Calculated properties

With DFT (PBEsol), we obtain for v(Pd)× (next to 1 Au and 11 Pd) in Pd₄Au (Immm) (calculated in a cell of 35 atoms) a DOS within ~0.4 eV of E_F of 1.488 states/eV per atom.
With DFT (PBEsol), we obtain for Au₅Ag₄Zn₄ (I4/m) a wavenumber of the lowest-lying optical phonon at the Brillouin zone centre (negative if imaginary) of 42.88 cm^-1.
With r2SCAN+rVV10, we obtain for Pb(Al) (site 3 of 4) in ordered Ga₀.₅Al₀.₅P (P3m1) (1 out of 16) an energy of substitution of 2.89 eV.
Calculations on N(B) in GdRu₃B₂ (P6/mmm) (1 out of 12) with DFT (PBEsol) yield an energy of substitution of 0.82 eV.
Calculations on LaYMg₄Cd₂ (P4/mmm) with HSE06 hybrid DFT yield a formation energy from the elements of -0.19 eV atom⁻¹.
Calculations on the (110) surface of Zr5In3 (Fmmm) (5.1 Å film) with r2SCAN meta-GGA yield a DOS within ~0.2 eV of E_F of 1.058 states/eV per atom.
With DFT (PBEsol), we obtain for Pb(Bi) in Y₃Sc₃RuBi₂ (P31m) (1 out of 6) (remark: doubtful: the average over energy may be far from the value at the Fermi level itself, and can even change the other way) a DOS within ~0.4 eV of E_F of 0.941 states/eV per atom.
Calculations on IrCo₂Cu₂Al₅ (C2/m) with r2SCAN meta-GGA yield a formation energy from the elements of -0.40 eV atom⁻¹.
Calculations on a (100) slab of TiCuGeSi (P4/nmm) (film thickness 3.6 Å) with CHGNet 0.3.0 (machine-learned potential) yield a surface energy σ of 0.80 J m⁻².
With DFT (PBEsol), we obtain for Ra₂ZrO₄ (I4/mmm) a wavenumber of the lowest-lying optical phonon at the Brillouin zone centre (negative if imaginary) of 66.53 cm^-1.
With DFT (PBEsol), we obtain for ScPt₃Ga₃ (R3̄) (remark: without LO-TO splitting) a maximum zone-center phonon frequency (no LO-TO splitting) of 267 cm^-1.
With r2SCAN meta-GGA, we obtain for a (112̄0) slab of Ti₄SbN₂S (P6̄m2) (film thickness 6.4 Å) a DOS within ~0.2 eV of E_F of 0.573 states/eV per atom.